DFT results

| Formula | System | Theory | Remark | Result |
|---|---|---|---|---|
| low-quartz SiO₂(0001) with 9.7 geminal silanols per square nanometre, in which 6.3 OH per square nanometre have been exchanged for Cl | one impact of a neutral 25 eV Ar atom, normally incident, aim offset 0.1 Å from the highest Si atom, line passing Cl (2.7 Å above the top) at 1.97 Å and H (1.7 Å above the top) at 1.32 Å, slab 0 K, depth origin at the host's highest atom, increasing downward, negative above | r2SCAN molecular dynamics | the total energy wasn't well conserved; one trajectory, not a mean | potential energy change at 1.2 fs -0.01 eV; potential energy change at 7.1 fs 0.08 eV; potential energy change at 13 fs 0.51 eV; potential energy change at 19 fs 1.71 eV; potential energy change at 25.1 fs 2.62 eV; potential energy change at 31.4 fs 1.61 eV |
| a-Si₃N₄ with F and NH after structural rearrangement | one impact of a neutral 50 eV Ar atom, off-normal angle 30°, line of incidence missing N at 1.0 Å below the top by 0.63 Å and H at 0.8 Å below the top by 1.27 Å, substrate at 0 K, z measured downward from the highest host atom, z < 0 above | r2SCAN molecular dynamics | one trajectory, not a mean; a learned potential made the glass | potential energy change at 0.8 fs 0.00 eV; potential energy change at 5 fs 0.07 eV; potential energy change at 9.2 fs 0.30 eV; potential energy change at 13.4 fs 0.89 eV; potential energy change at 17.7 fs 3.31 eV; potential energy change at 22.2 fs 11.50 eV |
| bare Cu(111) | one impact of a neutral 50 eV Ar atom, incident at 55° from the normal, on a line that passes 1.03 Å from Cu at the top and 1.82 Å from Cu at the top, slab at 0 K, depths below the host's highest atom, negative above it | r2SCAN molecular dynamics | one trajectory, not a mean | potential energy change at 0.8 fs -0.03 eV; potential energy change at 5 fs -0.03 eV; potential energy change at 9.2 fs 0.01 eV; potential energy change at 13.4 fs 0.13 eV; potential energy change at 17.6 fs 0.46 eV; potential energy change at 21.8 fs 1.19 eV |
| initially clean asymmetric-dimer Si(100)-p(2×2) with HBr added to a coverage of 5.1 × 10¹⁴ cm⁻² | recoil ejection of SiHBr from the surface, single trajectory, recoil energy 10.37 eV, whole SiHBr group kicked along the outward surface normal, 2 Si–Si bonds to the surface, group's Si atom 2.12 Å below the topmost atom, 1.18 nm² cell, 0 K | r2SCAN molecular dynamics | - | potential energy change at 13.53 fs 0.91 eV; potential energy change at 26.5 fs 2.20 eV; potential energy change at 39.7 fs 3.44 eV; potential energy change at 57.3 fs 5.03 eV; potential energy change at 74.9 fs 6.05 eV; potential energy change at 96.9 fs 7.11 eV |
| (110) surface of molybdenum, initially bare, with 14.3 hydrogen atoms added per square nanometer | recoil ejection of Mo from the surface, surface-normal outward recoil, E_r = 8.582 eV, Mo with 10 Mo-Mo / 3 Mo-H bonds to the surface, 1.08 Å below the topmost atom, lateral cell 0.84 nm², 0 K, one trajectory | r2SCAN molecular dynamics | - | potential energy change at 13.97 fs 1.09 eV; potential energy change at 27.17 fs 2.33 eV; potential energy change at 42.57 fs 3.48 eV; potential energy change at 57.97 fs 4.52 eV; potential energy change at 77.77 fs 5.71 eV; potential energy change at 104.17 fs 6.82 eV |
| rearranged form of fluorinated β-Ga2O3(010), with terminal F and bridging F | recoil ejection of O from the surface, kick along the outward normal to the O atom, which has 3 O-Ga bonds to the surface and lies 1.75 Å below the highest atom, 1.37 nm² cell at 0 K, one trajectory after a recoil of 9.664 eV | r2SCAN molecular dynamics | - | potential energy change at 5.08 fs 1.03 eV; potential energy change at 10.68 fs 3.32 eV; potential energy change at 16.34 fs 5.56 eV; potential energy change at 25.75 fs 7.09 eV; potential energy change at 38.05 fs 7.75 eV; potential energy change at 53.85 fs 8.14 eV |